With r²SCAN, we obtain for monoclinic Al2N4NiZr [Pc, no. 7] (remark: the magnetic order is undecided) a total magnetic moment per atom of 0.05 Bohr magnetons per atom.
Calculations on orthorhombic InPS2Si [C222_1, no. 20] with r2SCAN+rVV10 yield a total magnetic moment per atom of 0.00 Bohr magnetons per atom.
With r²SCAN, we obtain for rhombohedral O6RuSr4 [R-3c, no. 167] a total magnetic moment per atom of 0.00 Bohr magnetons per atom.
With GGA-PBEsol, we obtain for orthorhombic FeY [Pnma, no. 62] a total magnetic moment per atom of 0.00 Bohr magnetons per atom.
With r2SCAN+rVV10, we obtain for Rb2HgP [R-3m] a total magnetic moment per atom of 0.00 Bohr magnetons per atom.
With r2SCAN+rVV10, we obtain for monoclinic IrO5Ru [Cc, no. 9] a total magnetic moment per atom of 0.00 Bohr magnetons per atom.
Calculations on Nb4Fe2Ge [P6/mmm] with GGA-PBEsol yield a total magnetic moment per atom of 0.00 Bohr magnetons per atom.
With r²SCAN, we obtain for orthorhombic Mg2O4Pd [Imma, no. 74] a total magnetic moment per atom of 0.00 Bohr magnetons per atom.
Calculations on monoclinic CuGa2NiS4 [Pc, no. 7] with r2SCAN+rVV10 yield a total magnetic moment per atom of 0.00 Bohr magnetons per atom.
Calculations on La2NiSnS6 [P21/c] with r2SCAN+rVV10 yield a total magnetic moment per atom of 0.00 Bohr magnetons per atom.
Calculations on orthorhombic Au3P5W2 [Pmn2_1, no. 31] with r2SCAN+rVV10 yield a total magnetic moment per atom of 0.00 Bohr magnetons per atom.
With GGA-PBEsol, we obtain for tetragonal BeFe4SiV2 [P4/mmm, no. 123] a total magnetic moment per atom of 0.00 Bohr magnetons per atom.